First-principles data

- trigonal MgZn5Se4Te2 (10-10) in P31m, 18.5 Å thin film: HISS electron affinity 3.4 eV